LAK on r2SCAN geometries run on a-In–Ga–Zn–O with cation ratio In:Ga:Zn = 1:3:6, Zn atom (bonded to 3 O; 3.98 Å from the defect) at an O vacancy holding two H (charge 0; as two H on metals; the missing O was bonded to 1 Ga and 3 Zn; nearest metals Ga at 1.6 Å, Zn at 2.1 Å, Zn at 2.2 Å, Zn at 2.7 Å and Zn at 3.4 Å) (remark: such values missed their lab check; a learned potential made the glass) finished: C_Q (e²qQ/h) of ⁶⁷Zn = 61.0 MHz
harmonic transition-state theory on RPBE//rev-vdW-DF2 run on step from cyclo[C(CHCH2)CHCHCHCH]* and O* (initial state) to cyclo[C(CHCH)CHCHCHCH]* and OH* (final state) on the Rh(100) facet finished: lg(kf/s⁻¹) at 200 °C, site-normalised, unit coverages = -0.1, lg(kf/s⁻¹) at 300 °C, site-normalised, unit coverages = 2.1, lg(kf/s⁻¹) at 400 °C, site-normalised, unit coverages = 3.7, log10 of the reverse rate coefficient in s⁻¹ per surface site at 300 °C, for unit coverages of the reacting species = 2.3
transition-state theory on RPBE//r2SCAN+rVV10 run on hydrogen-terminated germanium (111) with one Ge-H bond per top-layer atom, etch step (*Ge)SiF3 → *GeF + SiF2(g) (SiF2 leaving), in-plane cell area of 1.25 nm² (remark: r2SCAN+rVV10 missed its lab check on barriers; the products lie above the transition state; the saddle may be that of another motion) finished: log10 of the barrier-crossing rate constant in s⁻¹ at 25 °C = -24.9, log10 of the barrier-crossing rate constant in s⁻¹ at 250 °C = -8.1, log10 of the barrier-crossing rate constant in s⁻¹ at 600 °C = 0.9
r2SCAN+rVV10 run on amorphous SiO2 bearing 4.1 OH groups per square nanometer, surface O atom (bonded to Si, and to Ge of the adsorbate; 0.7 Å below the adsorbate-free surface's top heavy atom; one of 2 alike) beside the adsorbed product of the step O-H* + O-GeF3* → (O)2GeF2* + HF (earlier: GeF4 binds at O-H and loses F as HF), at a coverage of 0.69/nm² (remark: one small patch, and a learned potential made the glass; the surface is metastable, as it has a lower form; the product may have lower forms) finished: r(O-Si) = 1.62 Å, interatomic distance of the O-Ge bond (substrate to adsorbate) = 1.70 Å
B3LYP-D4/C-PCM run on second intermediate in the aqueous cleavage of the Si-C bond of SiF3-C6H5 (a cluster model of a low-k film, as made or after a plasma) by F⁻, 3 further explicit waters, etchant at 1 mol/L, associative path; at this point: adduct finished: Si–C_LG distance (LG: leaving group) = 1.918 Å, Si–O bond distance (new bond) = 2.007 Å, angle between the newly formed bond and the leaving-group bond = 88 deg
r2SCAN on HSE06 geometries run on polar orthorhombic HfO2 (space group Pca21), F_O-Mg_Hf, charge 0, spin 1/2, on the O site with 3 Hf at a mean 2.10 Å, about C1 symmetry, nucleus: Mg with 6 O at 2.08 to 2.30 Å and 1 F at 2.33 Å, part of the defect, 2.1 Å from the atom with the most spin (remark: this charge is never the stable one; the electron may be partly the host's own; the isotropic part lacks core polarization) finished: isotropic HFCC of magnesium-25 = 2.82 MHz, anisotropic ²⁵Mg hyperfine coupling constant b (A∥ = a + 2b) = -0.17 MHz
RPBE//rev-vdW-DF2 run on CH3OH* dissociation into CH3* and OH* on O-precovered Ir(111) (9.7 O/nm²), A = 1.03 nm² (remark: the layer rearranges into a higher form than its reference, and a lower one may exist; the barrier may be too high, as the path starts above the reactants' lowest state; the search may have missed a lower arrangement of the layer; the reactant is unbound in this method, so this means little) finished: Ea from the adsorbed reactant = 2.40 eV
r2SCAN (VASP) run on Al (space group Fm-3m), S substituting for Al at the (111) coherent twin boundary, bulk site taken as the zero of energy (remark: not checked against measurements; a lower structure may be missing) finished: segregation energy in a hexagonally stacked layer 0.0 Å from the fault centre = -0.236 eV, site energy ΔE in a cubic (ABC) stacking environment, 2.3 Å from the central plane of the planar defect = -0.064 eV, site energy ΔE in a cubic (ABC) stacking environment, 4.6 Å from the central plane of the planar defect = -0.039 eV, site energy ΔE in a cubic (ABC) stacking environment, 6.9 Å from the central plane of the planar defect = -0.019 eV